DFT results

Q: What does HSE06 give for NaHgPS$_4$ (I$\bar{4}$, #82) (remark: doubtful: it includes the strain energy of another functional's geometry)?
A: The ΔE$_f$ is -0.54 eV per atom.

Q: What does HSE06 give for TiRuIrAl (F$\bar{4}$3m, #216) (remark: doubtful: it includes the strain energy of another functional's geometry)?
A: The ΔE$_f$ is -1.28 eV per atom.

Q: What does revTPSS give for Ru$_2$Ni$_3$AlSi$_4$ (Cmmm, #65) (remark: doubtful: it includes the strain energy of another functional's geometry)?
A: The ΔE$_f$ is -0.61 eV per atom.

Task: estimate the PET-OMAD-S+D3(BJ) (machine-learned potential) result for In$_2$GaP$_2$As (Cm, #8).
Answer: ΔE$_f$ -0.20 eV per atom

Task: estimate the r2SCAN+SOC result for IrRhZnAl (P$\bar{4}$3m, #215) (remark: doubtful: it includes the strain energy of another functional's geometry).
Answer: ΔE$_f$ -0.75 eV per atom

Q: What does PET-OMAD-S+D3(BJ) (machine-learned potential) give for a two-dimensional structure of ZnPSeS$_2$ (C2/m, #12) (1 layer)?
A: The ΔE$_f$ is -0.35 eV per atom.

Task: estimate the rev-vdW-DF2 result for Ta$_2$TiW$_3$Mo$_{10}$ (Pmmm, #47) (remark: doubtful: it includes the strain energy of another functional's geometry).
Answer: ΔE$_f$ -0.11 eV per atom

Q: What does PBEsol give for Pb$_3$Hg$_3$SeTe$_5$ (Cm, #8)?
A: The ΔE$_f$ is -0.16 eV per atom.

Q: What does r2SCAN give for CmPd$_3$ (Pm$\bar{3}$m, #221) (remark: not the ground state; doubtful: it includes the strain energy of another functional's geometry)?
A: The ΔE$_f$ is -0.84 eV per atom.

Q: What does HSE06 give for Y$_3$AgAl$_3$Ge$_2$ (P$\bar{6}$2m, #189) (remark: doubtful: it includes the strain energy of another functional's geometry)?
A: The ΔE$_f$ is -0.70 eV per atom.

Q: What does HSE06 give for Ti5Nb4 (Fmmm)?
A: The ΔE$_f$ is 0.10 eV per atom.

Q: What does GAM give for MnPt$_3$O$_8$ (R$\bar{3}$m, #166) (remark: not the ground state; doubtful: it includes the strain energy of another functional's geometry)?
A: The ΔE$_f$ is -0.41 eV per atom.

Q: What does SevenNet-l3i5 (machine-learned potential) give for Ca$_3$Zn$_5$Ru$_2$O$_{12}$ (R32, #155)?
A: The ΔE$_f$ is -1.54 eV per atom.

Q: What does optB88-vdW give for TiTa$_2$Ge$_3$Si$_3$ (C2, #5) (remark: doubtful: it includes the strain energy of another functional's geometry)?
A: The ΔE$_f$ is -0.26 eV per atom.

Q: What does N12 give for Ag$_2$CuAlSn (Fmm2, #42) (remark: doubtful: it includes the strain energy of another functional's geometry)?
A: The ΔE$_f$ is 0.10 eV per atom.

Task: estimate the PET-OMat-S (machine-learned potential) result for BaSr$_3$Bi$_2$S (I4mm, #107).
Answer: ΔE$_f$ -1.21 eV per atom

Q: What does PBEsol give for BaAu$_3$Ge (P4/nmm, #129)?
A: The ΔE$_f$ is -0.53 eV per atom.

Task: estimate the MACE-MPA-0 (machine-learned potential) result for AgAu$_3$Al$_2$ (Amm2, #38).
Answer: ΔE$_f$ -0.27 eV per atom

Task: estimate the PET-OMat-S (machine-learned potential) result for NbPtPd$_4$ (Cmmm, #65).
Answer: ΔE$_f$ -0.41 eV per atom

Task: estimate the r2SCAN result for MgCd4S3Te2 (I-4m2).
Answer: ΔE$_f$ -0.79 eV per atom

Task: estimate the PBEsol result for SrIrZnSn (R3m, #160).
Answer: ΔE$_f$ -0.38 eV per atom

Q: What does HSE06+D3(BJ) give for ZrTi$_2$SnSe$_8$ (C2/m, #12) (remark: doubtful: it includes the strain energy of another functional's geometry)?
A: The ΔE$_f$ is -1.06 eV per atom.

Q: What does PBEsol give for Cd$_2$SnSiAs$_4$ (I$\bar{4}$, #82)?
A: The ΔE$_f$ is -0.09 eV per atom.

Q: What does r2SCAN give for NbCr (Pm$\bar{3}$m, #221)?
A: The ΔE$_f$ is 0.18 eV per atom.